First-principles data

## ordered W0.5Mo0.5O3 (P21, No. 4)
SevenNet-l3i5 (machine-learned potential) results
remark: without LO-TO splitting
highest Γ-point phonon frequency: 946 1/cm

## TaPtS4 (P2/m), at 0.5 GPa
r²SCAN+D3(BJ) results
longest center-to-vertex distance in the Ta coordination polyhedron: 2.475 angstrom
relative change in volume ΔV/V0: -1.387 %

## europium indium oxide Eu2In2O5 (Pbam, No. 55)
PBE+U results
maximum atom-resolved spin moment: 6.670 μB

## BaH2GeO4 (I-42d, No. 122)
r²SCAN results
theoretical bandgap: 4.9 eV

## sodium bismuth sulfide NaBiS2 (R-3m, No. 166), +1% [11-20] uniaxial strain
r²SCAN results
E_strain: 0.580 meV per atom
uniaxial stress (+ tensile, − compressive): 0.777 GPa

## gallium indium nitride Ga2InN3 (R3, No. 146), +0.8% [0001] uniaxial strain
r²SCAN results
volume per atom: 13 Å^3/atom

## Hf2Nb3C2N3 (R3m, No. 160), at 6 GPa
r²SCAN results
DOS within ~0.2 eV of EF: 0.292 states/eV per atom

## ordered GaTe0.5Se0.5 (P-6m2, No. 187), at 1 GPa
rVV10 results
volume per atom: 28 Å^3/atom

## TaW6Mo intermetallic (R-3m, No. 166)
GGA-PBEsol results
E_f: -0.1 eV per atom

## Fe2PtCo intermetallic (Pmmm, No. 47)
GGA-PBE results
DOS within ~0.2 eV of EF: 1.083 states/eV per atom
mean Fermi velocity ⟨vF⟩: 2.799 10⁵ m/s
spin polarization near the Fermi level: -68.51 %
maximum atom-resolved spin moment: 2.806 μB

## B5P3As2 (R3m, No. 160), +1.5% [0001] uniaxial strain
GGA-PBEsol results
theoretical bandgap: 0.9 eV

## MnVCS (P3m1, No. 156), biaxially strained by +1.2% in the (0001) plane
GGA-PBEsol results
strain along the (0001) plane normal: -0.544 %

## α-WO3 (P4/nmm, No. 129)
HSE06@PBE results
theoretical Eg^dir: 2.197 eV
observed: WO3 (P21/c): smallest direct gap 3.5 eV (direct optical gap, photoelectrochemical)

## lithium silver antimonide Li2AgSb (Cmcm, No. 63), biaxially strained by +1.6% in the (001) plane
GGA-PBE results
theoretical Eg^dir: 0.281 eV

## aluminum gallium nitride AlGa2N3 (P-3m1, No. 164), with the lattice vectors of AlSc2N3
GGA-PBE results
elastic-constant Debye temperature TD: 536.0 K

## strontium lutetium iron oxide SrLuFe2O5 (Pmma, No. 51)
PBE+U results
volume per atom: 13 Å^3/atom